Calculated properties

Na2KScF6 [Fm-3m] by PET-MAD-S 1.6 (machine-learned potential) => formation enthalpy -3.3 eV/atom
Mo3ReS6Se2 [Cm, monoclinic], -0.75% isotropic strain within the (100) plane by PBE+D3(BJ) => lattice constant a 25.13 angstrom, b lattice parameter 3.136 angstrom, c-axis length 5.469 angstrom, mass per unit volume 6.500 g/cm^3, mean NN distance 2.410 angstrom, distance from rhenium to the closest atom in its first coordination shell 2.368 angstrom